First-principles data

With r²SCAN, we obtain for NdAg9Au17 (space group Imm2, no. 44) a shear modulus of 20 GPa and a Young's modulus of 58 GPa.

With r²SCAN, we obtain for Sc17Ti4Ta4C21 (space group P-1) (remark: the magnetic order is undecided) a largest atomic moment of 0.07 μB and a size of the spin polarisation at Fermi level of 93 %.

With r²SCAN, we obtain for the (100) surface of K2ZnSi4 (space group P-4m2, no. 115) (alternate slab termination) (remark: may be polar) a surface energy of 0.29 J/m².

Calculations on the (210) surface of La2BeGeO6 (space group Fm-3m) with r²SCAN yield a surface energy of 0.98 J/m².

Calculations on Sr2Ta2O7 (space group Cmc21) with HSE06 yield a calculated least direct gap of 4.50 eV. In the lab, Sr2Ta2O7 (Cmcm) shows a band gap of 4.6 eV (powder).

With r2SCAN+rVV10, we obtain for ilmenite-type MgGeO3 (space group R-3) a density of 5.00 g/cm³, an energy above competing phases of -3 meV/atom and a cohesive energy of 5.28 eV/atom. In the lab, MgGeO3 (R-3) shows a density of 4.97 g/cm³ (ilmenite).

Calculations on the (01-11) surface of Ta2N (space group P-3m1, no. 164) with r²SCAN yield a surface energy of 1.97 J/m².

With r²SCAN, we obtain for Y3IrGe2 (space group Cmcm, no. 63) a magnetic moment of 0.00 μB per atom.

Calculations on Ag3Co3MnO8 (space group P2/m, no. 10) with r2SCAN+U+rVV10 yield a calculated least direct gap of 1.31 eV.

Calculations on Sc2ZnTe (space group Cmcm, no. 63) with r²SCAN yield a bulk modulus of 60 GPa.

With r²SCAN, we obtain for BaGe (space group Cmcm) a shear modulus of 20 GPa and a Young's modulus of 50 GPa.

With r²SCAN, we obtain for Li4Cd2P2Se (space group P-3m1, no. 164) a shear modulus of 33 GPa and a Young's modulus of 80 GPa.

Calculations on KSnCl3 (space group Pna2_1, no. 33) with r2SCAN+rVV10 yield a bulk modulus of 12 GPa.

With r2SCAN+rVV10, we obtain for Zn3As2S2 (space group I4_1/amd, no. 141) a bulk modulus of 74 GPa.

With r²SCAN, we obtain for Ti3Ge2Si2Se (space group I-4m2, no. 119) a calculated band gap of 0.00 eV.

Calculations on Yb4As3 (space group I-43d, no. 220) with r²SCAN yield a formation energy of -1.51 eV per atom.

Calculations on Tl2Ta4O11 (space group C2/c, no. 15) with HSE06 yield a calculated band gap of 3.18 eV.

Calculations on La12Nb3ReO28 (space group Pm, no. 6) with HSE06 (remark: the magnetic order is undecided) yield a largest atomic moment of 0.86 μB and a magnetisation of 0.04 T.

Calculations on ZrPt (space group P6_3/mmc, no. 194) with r²SCAN yield a density of 11.59 g/cm³, an energy above competing phases of 261 meV/atom, a cohesive energy of 6.63 eV/atom and a states at Fermi level of 0.56 per eV per atom.

Calculations on GdMg3Be(BF4)7F4 (space group P1, no. 1) with HSE06 yield a calculated band gap of 8.74 eV.

Calculations on Cs2Rb6K6Si4Te3F24 (space group R-3m, no. 166) with r²SCAN yield a bulk modulus of 17 GPa.

Calculations on Na2ScInS4 (space group R-3m) with r2SCAN+rVV10 yield a formation energy of -1.58 eV per atom.

With r2SCAN+rVV10, we obtain for Na2La2Th5 (space group P-3m1, no. 164) (remark: the magnetic order is undecided) a magnetic moment of 0.03 μB per atom.

Calculations on ZrZn4 (space group Fm-3m, no. 225) with revTPSS yield a magnetic moment of 0.00 μB per atom.

Calculations on YMg7 (space group Cmcm, no. 63) (without spin polarization) with r²SCAN yield a density of 2.27 g/cm³, a cohesive energy of 2.06 eV/atom and a states at Fermi level of 0.519 per eV per atom.

With r2SCAN+rVV10, we obtain for the (10-12) surface of NiAs-type VTe a surface energy of 0.96 J/m².

Calculations on the (102) surface of CrIn2SnAs4 (space group I-42m, no. 121) with RPBE (remark: relaxed again to a c axis 11% longer than its try's) yield an adsorption energy of H by RPBE of 0.40 eV.

With r²SCAN, we obtain for the (100) surface of Ni3Cu2 (space group C2/m, no. 12) (remark: on the NiCu side of (100), with the saddle 0.02 eV below the gas) a barrier to splitting gaseous H2O in r2SCAN of 0.00 eV.

Calculations on Ir2Si3Te3 (space group R-3, no. 148) with HSE06 yield a calculated band gap of 1.47 eV.

With HSE06, we obtain for orthorhombic Cu2GeSe3 a calculated least direct gap of 0.09 eV. In experiments on Cu2GeSe3 (Imm2), the band gap is 0.78 eV (direct).

With r2SCAN+U, we obtain for Ba4Mn3Ti(P2O7)4 (space group P1, no. 1) (remark: the magnetic order is undecided) a magnetic moment of 0.16 μB per atom.

With r²SCAN, we obtain for LuSc7RuPd5CuAu (space group P4/nmm, no. 129) a magnetic moment of 0.00 μB per atom.